compound	symmetry	theory	mean Te–neighbor distance (3 nearest neighbors) [Å]
monoclinic Ga₂In₂STe₃	Pm	r2SCAN+D3(BJ)	2.744
HfZrPtTe6	Cm	r2SCAN+rVV10	2.841